Q: What does PBEsol give for tetragonal PdPtNi₆ (P4/mmm)?
A: The unit-cell parameter a is 3.594 Å, the c lattice constant is 7.188 Å, the mass per unit volume is 11.69 g cm⁻³, the average distance from each atom to its closest neighbor is 2.541 Å, the shortest Ni nearest-neighbour distance is 2.540 Å and the longest Ni–neighbour distance in the first coordination sphere is 2.542 Å.